DFT results

compound & space group & system & method & remark & result \\
\hline
HfRhAl & Pnma & (010) surface, 8.5 Å film & vdW-DF3-opt1 & - & density of states within about 0.2 eV of the Fermi level 0.599 states/eV per atom \\
WTa2Ge6 & C222 & Bi substituting for Ge (next to 5 Ge, 2 Ta and 3 W), 1 out of 24 & DFT-r2SCAN & - & substitution energy 2.51 eV \\
SnAuSb & P3m1 & neutral Sn-on-Sb antisite defect, relative to the pure elements, supercell of 27 atoms & DFT-PBEsol & - & formation energy -0.14 eV \\
VY2AsO8 & I-4m2 & (1 0 0) surface, 10.6 Å thick film & rSCAN & doubtful: it includes the strain energy of another functional's geometry & surface energy 0.67 J/m2 \\
AlPd2Sc4 & R-3m & (0001) surface, 7.3 Å thick film & r²SCAN+rVV10 & - & work function 2.79 eV \\
TaMo3Se6Te2 & P3m1 & Sb substituting for Mo (site 2 of 3), 1 in 9 & DFT-r2SCAN & doubtful & net spin moment of the cell 1.988 μB \\
Sn2Ag8Mg & C2/m & (1 1 0) surface, 11.8 Å thick film & DFT-HSE06 & - & work function 4.16 eV \\
Ir3Pt2Ni & P-1 & - & DFT-r2SCAN & - & lattice constant a 2.725 Å; lattice constant b 5.402 Å; lattice constant c 6.034 Å; density 20.24 g/cm³; mean distance to the nearest neighbour 2.660 Å; mean distance from Ni to its 12 nearest neighbours 2.685 Å \\